First-principles data

HISS run on Ir4CuAlGa2 [Amm2, orthorhombic] (remark: doubtful: it includes the strain energy of another functional's geometry) finished: mixing enthalpy with respect to I4/mmm Ir4CuGa3 and I4/mmm Ir4CuAl3 = 2.931 meV/atom